Relaxed structures from a DFT study of the aqueous oxidation of the Ge-Si bond of Ge(OH)-Si at a corner of a ten-atom cage cut from silicon and capped with H, as on a (111) face, with Si elsewhere (a cluster model of SiGe) by peracetic acid; 3 further explicit waters, multistep oxidation

They can include metastable forms and fragments. Learned potentials proposed many of the starting structures.

The reactants' complex (2 C, 1 Ge, 26 H, 7 O and 9 Si atoms, singlet), relaxed in B3LYP-D4 in a continuum of water:
45
pbc="F F F"
O -0.443 1.931 1.316
Ge 0.098 0.23 0.796
Si 1.29 0.327 -1.286
Si 1.886 -1.88 -1.824
Si 3.309 -2.738 -0.165
Si 2.217 -2.778 1.913
Si 0.309 -4.136 1.742
Si -1.153 -3.296 0.108
Si -0.06 -3.188 -1.969
Si -1.865 -1.14 0.705
Si 1.574 -0.6 2.505
O -2.291 3.201 0.02
O -2.786 2.18 -0.85
C -2.243 2.214 -2.085
C -2.77 1.086 -2.918
O -1.421 3.035 -2.438
O 0.453 4.748 -1.258
O 1.574 3.667 0.979
O -1.503 1.819 3.868
H 0.327 2.563 1.264
H 0.448 0.914 -2.356
H 2.5 1.175 -1.109
H 2.589 -1.892 -3.14
H 3.72 -4.122 -0.531
H 4.537 -1.9 -0.079
H 3.135 -3.333 2.95
H 0.721 -5.519 1.373
H -0.391 -4.2 3.055
H -2.343 -4.189 -0.004
H 0.302 -4.564 -2.409
H -0.978 -2.606 -2.987
H -2.834 -0.625 -0.292
H -2.511 -1.143 2.045
H 0.865 -0.595 3.814
H 2.762 0.291 2.611
H -1.575 2.692 0.537
H -2.039 0.262 -2.859
H -3.737 0.723 -2.549
H -2.845 1.414 -3.963
H -0.277 4.17 -1.57
H 0.029 5.593 -1.046
H 2.373 3.192 0.704
H 1.22 4.08 0.149
H -1.06 1.056 4.268
H -1.112 1.88 2.965

The products' complex (2 C, 1 Ge, 26 H, 7 O and 9 Si atoms, singlet), relaxed in B3LYP-D4 in a continuum of water:
45
pbc="F F F"
O 0.257 2.642 -1.198
Ge -0.734 1.45 -0.258
Si -2.707 0.723 -1.421
Si -3.875 -0.695 0.042
Si -4.349 0.526 1.995
Si -2.398 0.945 3.237
Si -1.439 -1.114 3.826
Si -0.791 -2.305 1.911
Si -2.648 -2.648 0.509
Si 0.929 -1.145 0.795
Si -0.893 2.265 2.004
O 0.313 -0.065 -0.292
O 4.019 0.167 -0.347
C 4.247 -0.691 -1.321
C 4.972 -1.929 -0.878
O 3.881 -0.494 -2.48
O 2.95 2.444 -0.972
O 0.227 1.97 -3.819
O 1.087 -0.456 -2.948
H 1.959 2.501 -1.031
H -3.526 1.914 -1.768
H -2.28 0.033 -2.665
H -5.157 -1.09 -0.612
H -5.291 -0.248 2.85
H -5.009 1.808 1.623
H -2.753 1.703 4.472
H -0.254 -0.887 4.698
H -2.443 -1.89 4.606
H -0.267 -3.637 2.333
H -2.209 -3.26 -0.776
H -3.572 -3.609 1.175
H 1.771 -2.1 0.033
H 1.778 -0.446 1.797
H 0.467 2.278 2.603
H -1.396 3.66 1.896
H 0.783 -0.376 -2.017
H 4.311 -2.497 -0.203
H 5.238 -2.551 -1.741
H 5.871 -1.658 -0.306
H 3.274 2.772 -1.824
H 3.549 1.013 -0.667
H 0.181 2.48 -2.177
H -0.657 1.871 -4.204
H 0.524 1.047 -3.603
H 2.062 -0.421 -2.876

An intermediate (2 C, 1 Ge, 26 H, 7 O and 9 Si atoms, singlet), relaxed in B3LYP-D4 in a continuum of water:
45
pbc="F F F"
O -0.035 2.309 -1.169
Ge -0.637 0.702 -0.206
Si -2.434 -0.045 -1.621
Si -3.784 -1.504 -0.38
Si -4.651 -0.337 1.464
Si -2.93 0.344 2.91
Si -1.607 -1.494 3.512
Si -0.607 -2.321 1.556
Si -2.393 -3.248 0.344
Si 1.054 -0.948 0.261
Si -1.503 1.797 1.753
O 2.196 0.129 -0.776
O 3.548 -0.403 -0.742
C 4.425 0.417 -0.15
C 5.799 -0.183 -0.133
O 4.137 1.509 0.309
O 2.105 3.305 -0.151
O 0.229 1.997 -3.709
O 1.692 -0.239 -3.461
H 0.823 2.706 -0.782
H -3.178 1.163 -2.072
H -1.864 -0.716 -2.82
H -4.905 -1.986 -1.239
H -5.589 -1.226 2.207
H -5.428 0.847 1
H -3.513 1.05 4.088
H -0.582 -1.025 4.49
H -2.451 -2.502 4.219
H 0.208 -3.504 2.001
H -1.903 -3.974 -0.865
H -3.207 -4.221 1.131
H 1.283 -2.132 -0.615
H 1.935 -0.837 1.456
H -0.363 2.226 2.61
H -2.211 3.018 1.28
H 1.195 -1.067 -3.537
H 5.82 -1.183 -0.582
H 6.476 0.489 -0.682
H 6.142 -0.232 0.911
H 2.763 2.589 0.02
H 1.917 3.695 0.717
H 0.074 2.206 -2.181
H 0.718 1.13 -3.737
H -0.628 1.831 -4.131
H 1.864 -0.133 -2.494

An intermediate (2 C, 1 Ge, 26 H, 7 O and 9 Si atoms, singlet), relaxed in B3LYP-D4 in a continuum of water:
45
pbc="F F F"
O -2.2 0.854 0.524
Ge -0.477 0.191 0.959
Si 0.603 2.232 1.626
Si 2.602 1.743 2.745
Si 2.118 0.418 4.623
Si 1.165 -1.628 3.975
Si 2.548 -2.699 2.414
Si 2.721 -1.337 0.508
Si 3.938 0.531 1.247
Si 0.674 -0.912 -0.857
Si -0.865 -1.196 2.887
O -0.907 -0.514 -1.861
O -0.705 -0.774 -3.27
C -0.643 0.341 -4.003
C -0.363 0.039 -5.443
O -0.794 1.465 -3.547
O -3.457 -1.035 -1.15
O -4.558 1.161 -2.309
O -2.342 2.232 -1.539
H -2.782 0.12 0.234
H -0.344 2.978 2.5
H 0.861 3.068 0.42
H 3.253 3.012 3.187
H 3.378 0.158 5.376
H 1.194 1.145 5.54
H 0.92 -2.468 5.185
H 3.864 -2.996 3.053
H 1.929 -4.016 2.081
H 3.666 -2.071 -0.403
H 4.284 1.432 0.107
H 5.224 0.179 1.919
H 0.52 -2.373 -1.107
H 1.489 -0.16 -1.855
H -1.519 -2.464 2.46
H -1.816 -0.471 3.774
H -3.243 1.913 -1.905
H -0.339 -1.039 -5.641
H 0.611 0.485 -5.7
H -1.133 0.524 -6.06
H -2.524 -1.001 -1.483
H -3.711 -1.969 -1.131
H -4.649 1.075 -3.271
H -4.303 0.262 -1.983
H -2.225 1.675 -0.632
H -1.665 1.888 -2.194

A reactant or product on its own (1 Ge, 16 H, 2 O and 9 Si atoms, singlet), relaxed in B3LYP-D4 in a continuum of water:
28
pbc="F F F"
O -1.735 1.047 3.564
Ge -0.826 0.608 2.052
O -1.399 -1.089 1.704
Si -2.006 -2.016 0.492
Si -0.565 -2.048 -1.371
Si 1.686 -2.106 -0.694
Si 2.463 -0.092 0.241
Si 1.937 1.738 -1.139
Si -0.362 1.811 -1.624
Si -0.955 -0.173 -2.727
Si -1.616 2.107 0.341
Si 1.539 0.314 2.361
H -1.385 0.596 4.349
H -2.174 -3.396 1.02
H -3.347 -1.518 0.072
H -0.848 -3.277 -2.171
H 2.534 -2.398 -1.885
H 1.891 -3.209 0.286
H 3.945 -0.182 0.387
H 2.363 3 -0.472
H 2.683 1.62 -2.422
H -0.639 2.974 -2.516
H -2.394 -0.125 -3.109
H -0.15 -0.266 -3.977
H -3.065 1.857 0.12
H -1.431 3.485 0.869
H 1.749 -0.818 3.302
H 2.109 1.556 2.946
